Calculated properties

| Crystal | Space group | System | Theory | Remark | D(E) averaged from about 0.4 eV below to about 0.4 eV above E_F [states/eV per atom] |
|---|---|---|---|---|---|
| titanium selenide Ti₅Se₄ | I4/m | carbon substitutional on selenium, 1 in 12 | MS-B86bl | - | 0.764 |
| Pt5S4Se3Te3 | P1 | As substituting for S (site 4 of 4), 1 in 8 | r2SCAN meta-GGA | - | 0.209 |
| strontium zinc gallium germanide Sr₂Zn₄Ga₃Ge | C222 | neutral zinc-site vacancy (site 2 of 3), 30-atom cell | HSE06 hybrid DFT | - | 0.337 |
| zirconium titanium nitride ZrTiN₂ | P4mm | carbon substitutional on nitrogen (site 3 of 6), 1 in 24 | HSE06 hybrid DFT | - | 0.317 |
| Ru₃Rh₂CoAl₆ intermetallic | C2/m | palladium substitutional on ruthenium (site 1 of 2), 1 in 6 | r²SCAN+SOC | - | 0.246 |
| scandium hafnium zirconium nitride ScHf₂ZrN₄ | P2/m | carbon substitutional on nitrogen (next to 3 Hf, 1 Sc and 2 Zr), 1 in 16 | r²SCAN+D3(BJ)-ATM | - | 0.268 |
| Ni₄AuAl₃ intermetallic | P4/mmm | neutral gold-site vacancy, 32-atom cell | rMS-RPBEl | doubtful: the average over energy may be far from the value at the Fermi level itself, and can even change the other way | 0.474 |
| Cr3Ir | Pm-3n | - | HSE06 hybrid DFT | - | 0.872 |
| Y₂PdGa₇ intermetallic | P4̄m2 | - | HSE06 hybrid DFT | - | 0.245 |
| cadmium mercury oxide Cd₅HgO₆ | C2/m | gallium substitutional on cadmium (site 2 of 3), 1 in 15 | vdW-DF-C09 | - | 0.038 |
| strontium copper oxide SrCu₂O₃ | Cmmm | lutetium substitutional on strontium, 1 in 6 | HSE06 hybrid DFT | - | 0.259 |
| InGa3P4 | Pm-3m | - | optB88-vdW | - | 0.517 |